| compound | case | functional | remark | vertical transition level relative to the a-InGaZn4O7 valence band maximum, q = +2 → +3 [eV] | reorganisation energy released in charge state +3 after vertical charge transition from +2 [eV] | ΔQ (+3/+2) [amu^½ Å] |
|---|---|---|---|---|---|---|
| interstitial Ga near the interface of amorphous Al2O3 on amorphous InGaZn4O7 | 0.2 Å into the amorphous Al2O3 from interface 1, bonded to 4 O at charge +3, bonded to 3 O + 2 Zn at charge +1 | HSE06 | one site in one model; one charge is only metastable; includes a wider rearrangement of the stack; the defect moves or rebonds away from this site; not converged with the cell's size; its depth differs with its charge; this method missed its lab check; includes rebonding | 0.79 | 2.20 | 26.4 |